DFT results

- 4H-SiC (P63mc, No. 186), substitutional P impurity at the C site neighboring the C vacancy (P_C–V_C), 4H polytype, charge 0, spin 1/2, on the hexagonal site of C and the quasi-cubic site of C, about Cs symmetry, nucleus: C with 4 Si at 1.88 to 1.92 Å, 1.92 Å from the atom with the most spin, mean of 2 alike: PBEsol on HSE06 geometries (remark: this charge is never the stable one) isotropic ¹³C hyperfine coupling constant 26.5 MHz, dipolar part of the ¹³C hyperfine interaction, (A∥ − A_iso)/2 7.16 MHz, Voronoi atomic spin population ρ 0.071 electrons